## gas-phase dissociative ionization e⁻ + SeMe(NHMe) → Se(NHMe) + CH3⁺ + 2 e⁻
r²SCAN-D4//ωB97X-D3(BJ) results
remark: not checked against measurements
thermodynamic threshold energy at 0 K: 12.19 eV

## gas-phase dissociative ionization e⁻ + ZrCl3(NHMe) → ZrCl3 + NHMe⁺ (rearranged) + 2 e⁻
B2GP-PLYP-D3(BJ)//ωB97X-D3(BJ) results
remark: not checked against measurements
thermodynamic threshold energy at 0 K: 10.08 eV

## the gas-phase dissociative ionization e⁻ + HfCp2Cl2 → HfCp2Cl + Cl⁺ + 2 e⁻
ωB97M-V//ωB97X-D3(BJ) results
remark: not checked against measurements
thermodynamic threshold energy at 0 K: 17.65 eV

## electron-impact cracking of Ni(CO)$_{2}$(NH$_{3}$) gas to Ni(CO)$_{2}$⁺ + NH$_{3}$ + 2e⁻
PBE0-D3(BJ)//ωB97X-D3(BJ) results
remark: not checked against measurements; the double hybrid and the other functionals disagree
thermodynamic threshold energy at 0 K: 8.44 eV